DFT results

At the GGA-PBEsol level, barium gallium telluride (BaGa2Te4) (Cccm) shows a formation energy of -0.76 eV per atom.
According to GGA-PBEsol, the V-Ag-Ga compound V2AgGa (P2_1/m) has a formation energy of -0.04 eV per atom.